bare Ru(0001), full inhibitor layer of methoxytrimethylsilane (bound by SiMe3(OMe) → SiC4H11O* + ½ H2), 1.57 nm² cell, 2.5 molecules per nm²; optB88-vdW//r2SCAN+rVV10 (remark: r2SCAN+rVV10 missed its lab check on layers' densities and losses; a molecule has in effect broken); mean reaction energy per molecule -0.93 eV; reaction energy of putting back the most weakly held molecule -0.68 eV
amorphous SiO2 with 4.1 OH/nm², full inhibitor layer of dichlorodimethylsilane (bound by SiMe2Cl2 + H* → SiC2H6Cl* + HCl), surface cell area 1.45 nm², 2.8 molecules nm⁻²; r2SCAN+rVV10 (remark: this method missed its lab check on layers' densities and losses; one patch of a glass that a learned potential made; the slab has a lower form; this layer may not form); mean reaction energy per molecule -0.35 eV; reaction energy of putting back the most weakly held molecule -0.29 eV